DFT results

When the band of the bend of OH bonded to Hf and Si (the lower in wavenumber of 2 such; one mode per cell) at the reacting site before the step Hf-O-H* + InMe3 → Hf-O-InMe2* + CH4 (earlier: HfCl4 binds at O-H and loses Cl as HCl, then H2O replaces the grafted group's Cl with OH, releasing HCl (three times)) on α-cristobalite SiO2(101) surface with 4.9 single silanol groups per nm² (lateral cell size 1.6 nm²) is calculated with DFT (PBEsol) (remark: not checked against measurements; less sure, as it couples to atoms that were held; rough, from few k-points), the infrared intensity per cell, sum of the two in-plane polarizations is 110 km/mol.